Computed values

| formula | symmetry | case | theory | result |
|---|---|---|---|---|
| TiPt8 | I4/mmm | - | DFT (PBE) | shear modulus 87 GPa; Young's modulus 233 GPa |
| Na2Mn3Cl8 | R-3m | - | r2SCAN meta-GGA | formation energy -1.8 eV/atom |
| Ba2CrRuO6 | Fm-3m | - | r2SCAN meta-GGA | density 6.93 g/cm³; energy above competing phases 37 meV/atom; cohesive energy 5.47 eV/atom |
| SnMgYb | P-62m | - | r2SCAN meta-GGA | bulk modulus 49 GPa |
| beta-CsBiS2 | P21/c | - | r2SCAN+rVV10 | formation energy -0.9 eV/atom |
| Rb5Te3 | I4/m | - | r2SCAN+rVV10 | volume 42 Å³/atom |
| BiZr2Te | P-6m2 | - | r2SCAN meta-GGA | net magnetic moment 0.0 μB/atom |
| Al3SbSe4 | C2/m | start: r²SCAN | GW (G0W0 from r2SCAN) | computed band gap 2.5 eV |